Calculated properties

crystal & symmetry & theory & result \\
\hline
Sr2Cu4AlGe3 & P-4m2 & DFT (r2SCAN) & ρλ along the worst axis 17.9 ×10⁻¹⁶ Ω m² \\
CsAg2P6O18 & C2/m & DFT (r2SCAN) & net spin moment 0.04 Bohr magnetons per atom \\
Sc6FeAs2 & P-62m & DFT (r2SCAN) & Sc 3d contribution to N(E_F) in states per eV per Sc atom 0.93; Fe 3d contribution to N(E_F) in states per eV per Fe atom 0.33; As 4s contribution to N(E_F) in states per eV per As atom 0.009; As 4p contribution to N(E_F) in states per eV per As atom 0.10 \\
CaCuAu & P-6m2 & DFT (r2SCAN) & DOS(E_F) 0.35 per eV per atom \\